| Formula | Symmetry | Case | Functional | Result | experiment |
|---|---|---|---|---|---|
| r-BN | R3m | - | r2SCAN+D4 | crystallographic density Dx 2.32 g/cc; energy relative to competing phases -1227 meV/atom | density = 2.25 g/cm³ (rhombohedral) |
| Zr13Nb6C18O2 | R-3m | - | r2SCAN | crystallographic density Dx 6.84 g/cc; energy relative to competing phases 106 meV/atom; crystal binding energy relative to isolated atoms 7.56 eV per atom; total density of states (TDOS) at EF 0.39 per eV per atom | - |
| beryllium aluminum tin arsenide BeAl2SnAs4 | Pmn21 | - | r2SCAN+rVV10 | atomic volume 22.4 A^3/atom | - |
| zinc indium bromide ZnInBr3 | Pnma | - | r2SCAN+U, scaled to measurement | Eem(Mn²⁺) from r²SCAN+U 1.88 eV | - |
| HgCd2Se2S | Cmc21 | - | r2SCAN | electronic contribution to the dielectric constant from r2SCAN 7.28 | - |
| Mo2AuN | P-3m1 | - | r2SCAN | E_f -0.20 eV per atom | - |
| nickel perrhenate (NiRe2O8) | P213 | - | r2SCAN+U | B0 54 GPa | - |
| Ba4Ca8H21F3 | P321 | - | r2SCAN | net magnetization 0.00 μB/atom | - |
| magnesium scandium oxide MgSc2O4 | Fd-3m | - | r2SCAN | B0 156 GPa | - |
| intermetallic SrCu2Al2 | I4/mmm | - | r2SCAN | calculated bandgap energy 0.00 eV | - |
| palladium antimonide Pd4Sb | P-1 | - | r2SCAN | B0 147 GPa | - |
| Sr3MgCdAs2Se2 | R3m | V_Se⁰, Se-rich | r2SCAN+rVV10 | E_f 5.20 eV | - |
| intermetallic CsTa13GaBi4 | P4mm | - | r2SCAN | E_f -0.03 eV per atom | - |
| indium niobium nitride In2Nb4N3 | P-6m2 | - | r2SCAN | energy relative to competing phases 122 meV/atom; total density of states (TDOS) at EF 0.37 per eV per atom | - |
| Be11PdSe12 | P321 | - | r2SCAN | crystallographic density Dx 4.42 g/cc; energy relative to competing phases 413 meV/atom; crystal binding energy relative to isolated atoms 3.66 eV per atom | - |
| yttrium molybdenum oxide Y2MoO6 | P2/c | (100) facet, on: anion | r2SCAN+U | energy of adsorption Ead of H bound to an anion -1.31 eV | - |